CrIrCo₂ (Cmcm, no. 63), point defect Mn_{Co}, 1 in 16 / DFT (r2SCAN) (remark: doubtful) / density of states within about 0.4 eV of the Fermi level 0.675 states/eV per atom / spin polarisation near the Fermi level -53.02 % / net spin moment of the cell 8.572 μB / largest spin moment on one atom 3.329 μB
YZnFeO6 (P312) / SevenNet-l3i5 (machine-learned potential) / volume 12 Å³/atom
BaMnGa2Ge (P2/m), Cd substituting for Ga, 1 in 12 / r²SCAN+SOC / substitution energy 0.5 eV
Nb₅Si₄ (P6₃/mcm, no. 193), point defect As_{Si} (8-fold site), 1 in 16 / hybrid DFT (HSE06) / density of states within about 0.4 eV of the Fermi level 0.435 states/eV per atom
ZrTaN₃ (Pnma, no. 62), point defect Ge_{Ta}, 1 in 8 / r²SCAN+D3(BJ)-ATM (remark: doubtful: it includes the strain energy of another functional's geometry) / substitution energy 5.5 eV
In₇GaAs₅Sb₃ (Pm, no. 6), point defect Se_{As} (site 4 of 5), 1 in 10 / DFT (LDA) (remark: doubtful: it includes the strain energy of another functional's geometry) / substitution energy -0.1 eV
Sr₂NH (Fd-3m, no. 227) / PET-OMAD-S (machine-learned potential) / shear modulus (Hill average) 38.09 GPa / Young's modulus (Hill average) 89.48 GPa / elastic constant C11 86.19 GPa / elastic constant C12 25.63 GPa / elastic constant C44 44.42 GPa / Poisson's ratio (Hill average) 0.174
HfTaWSn (Pm) / mBEEF / density of states within about 0.4 eV of the Fermi level 0.596 states/eV per atom
Sn₂O₃, point defect Bi_{Sn} (6-fold site) in a sheet, 1 in 12 / r²SCAN+D3(BJ)-ATM (remark: doubtful) / electron affinity 5.6 eV
Sr₂CaAg₂Al₇ (C2/m, no. 12), point defect Va_{Sr}⁰, 36-atom cell / DFT (r2SCAN) / mean outward shift of the defect site's first shell of neighbours -0.037 Å / largest shift of a host atom 0.172 Å
Ti3Pd5 (P4/mmm), Sr substituting for Ti (next to 10 Pd and 4 Ti), 1 in 12 / PET-MAD-S 1.6 (machine-learned potential) / substitution energy 1.9 eV
Sc₃Ag₂Ga₄ (110) surface (C2/m, no. 12), 11.8 Å film / DFT-PBEsol / work function 3.8 eV